Computed values

Within DFT (PBEsol), orthorhombic BaSr3Sn4O12 (barium strontium tin oxide) (Pmm2, no. 25) is found to have a mean distance from Ba to its 5 nearest neighbours of 2.705 Å.